{"formula": "dissociative attachment process e + AlCl2(OSiH3) → Cl⁻ + AlCl(OSiH3) in the gas phase", "xc": "B2GP-PLYP-D3(BJ)//ωB97X-D3(BJ)", "remark": "not checked against measurements", "thermochemical onset at 0 K [eV]": 1.44}
{"formula": "amorphous Ga-Zn oxide (Ga:Zn = 5:1)", "case": "Ga atom (neighbours O at 1.88, 1.89, 1.90 and 2.10 Å; nearest metal Ga at 2.74 Å; 1.93 Å from the defect) with the most spin in its sphere at an O vacancy (charge +1; the missing O was bonded to 3 Ga and 1 Zn; nearest metals Ga at 1.6 Å, Ga at 1.9 Å, Zn at 2.6 Å, Ga at 2.8 Å and Ga at 3.6 Å)", "xc": "LAK on r2SCAN geometries", "remark": "not checked against measurements; a learned potential made the glass; the isotropic part lacks core polarization; this form is never the stable one in HSE06", "⁶⁹Ga isotropic hyperfine coupling constant [MHz]": 1005, "smallest-magnitude principal value of the ⁶⁹Ga hyperfine tensor [MHz]": 947, "principal value of A(⁶⁹Ga) with the second-largest magnitude [MHz]": 948, "⁶⁹Ga hyperfine tensor eigenvalue of greatest magnitude [MHz]": 1119}
{"formula": "monoclinic (P21/c) HfO2 where Ta occupies 6.25% of the cation sites and N occupies 3.12% of the anion sites", "case": "stress-free, one quasi-random Hf30Ta2O62N2 cell", "xc": "DFT-r2SCAN", "average clamped static dielectric constant": 18.4, "lowest principal static dielectric constant at constant strain": 14.9, "intermediate principal component of the static permittivity tensor (clamped)": 19.5, "largest principal static εr at constant strain": 20.7}
{"formula": "the aqueous cleavage of the Si-N bond of Si(OH)3-N(CH3)2 (a cluster model of SiCN) by acid hydrolysis with H3O⁺", "case": "3 further explicit waters, etchant at 1 mol/L, associative path", "xc": "ωB97M-V/SMD//B3LYP-D4", "remark": "this method missed its lab check; ωB97M-V's Si-N barriers are far below those from measured etch rates", "ΔG‡ component at 25 °C from the electronic energy in vacuum [kJ mol⁻¹]": 48.3, "continuum solvation contribution to the Gibbs energy of activation at 25 °C [kJ mol⁻¹]": -4.5, "zero-point energy contribution to the Gibbs free energy of activation at 25 °C [kJ mol⁻¹]": -9.5, "finite-temperature enthalpy correction to the Gibbs free energy barrier (without ZPVE) at 25 °C [kJ mol⁻¹]": -0.1, "-TΔS term in the Gibbs free energy barrier at 25 °C [kJ mol⁻¹]": -3.5}
{"formula": "gas-phase dissociation Mg(NMe2)(OH) → Mg(NMe2) + OH", "xc": "CCSD(T)//ωB97X-D3(BJ)", "remark": "not checked against measurements", "bond dissociation energy (BDE) at 0 K [eV]": 4.75}
{"formula": "beta-NiAs2", "case": "axes c < a < b", "xc": "DFT-r2SCAN", "lattice constant a [Å]": 4.742, "b [Å]": 5.772, "unit cell dimension c [Å]": 3.565, "experimental value": "a = 4.79 Å (oP6, on the paper's own axes)"}
{"formula": "dissociative electron capture by gaseous NbCl5(PH3) to give NbCl4(PH3)⁻ and atomic chlorine", "xc": "r2SCAN-D4//ωB97X-D3(BJ)", "remark": "not checked against measurements", "thermochemical onset at 0 K [eV]": 0.72}
{"formula": "loss of iodine to the surface, cyclo[C(CH2CH3)(SiI3)CHCHCHCH]* → cyclo[C(CH2CH3)(SiI2)CHCHCHCH]* + I*, on Ru/Si-terminated CsCl-type RuSi(110)", "xc": "harmonic transition-state theory on RPBE//rev-vdW-DF2", "remark": "the reactant is unbound in this method, so this means little", "log10 of the rate constant of the forward reaction in s⁻¹ at 200 °C": 7.6, "log10 of the rate constant of the forward reaction in s⁻¹ at 300 °C": 8.5, "log10 of the rate constant of the forward reaction in s⁻¹ at 400 °C": 9.1}
{"formula": "h-BN-like ZnO with 50% Mg substitution on the cation sublattice, layers constrained to be planar", "case": "clamped to the wurtzite phase's (0001) plane at +2% biaxial strain, one quasi-random Zn24Mg24O48 cell", "xc": "r2SCAN+rVV10", "remark": "not checked against measurements", "total energy relative to the wurtzite-structure film [meV per formula unit]": 65.8}
{"formula": "(CH3)3CNH2* dissociation to CH3C(CH2)(CH3)NH2* + H* at the (0001) surface of ruthenium", "xc": "rev-vdW-DF2", "remark": "this method missed its lab check", "reaction barrier measured from the adsorbed reactant [eV]": 0.57, "saddle-point energy with respect to the gaseous reactant [eV]": -0.86}
{"formula": "amorphous MoO3 slab with a surface OH density of 4.1 per nm², modeling the native oxide on molybdenum", "case": "reaction SiMe2(NMe2)2 → SiMe2(NMe2)* + NMe2* (SiMe2(NMe2)2 = bis(dimethylamino)dimethylsilane), 1.46 nm² cell", "xc": "r2SCAN+rVV10", "remark": "this method missed its lab check on barriers; a structure isn't fully relaxed; one patch of a glass that a learned potential made", "TS energy relative to separated reactants [eV]": -0.08}
{"formula": "rhombohedral (R3m) InGaZnO4 in which 6.25% of the Zn is replaced by Be ([Be] = 7.7×10²⁰ cm⁻³)", "case": "crystal with Ga and Zn in separate layers, periodic array of neutral dopants, at the undoped r2SCAN lattice, site symmetry 3m", "xc": "DFT-r2SCAN", "remark": "not checked against measurements", "avg. NN bond length at the Be atom [Å]": 1.735, "shortest bond length around Be [Å]": 1.710, "largest distance from Be to a nearest neighbor [Å]": 1.743, "deviation of the beryllium position from the ideal site [Å]": 0.06, "⟨dNN⟩ of the replaced atom in the pure host [Å]": 1.987}